Calculated properties

When BiIn (space group P4/nmm) (-2.4% uniaxial strain along [001]) is calculated with PBE+D3(BJ) (remark: doubtful: the pseudopotential, basis or grid may have caused an error; without LO-TO splitting), the highest-frequency Γ mode without LO–TO splitting is 123 cm^-1.